Simulation summary

NiIn₃ in No. 63 by DFT (r2SCAN) → interband ε2 (0.5 eV) 53, interband ε2 (0.75 eV) 60, interband ε2 (1 eV) 65, interband ε2 (1.25 eV) 54, interband ε2 (1.5 eV) 40, interband ε2 (2 eV) 30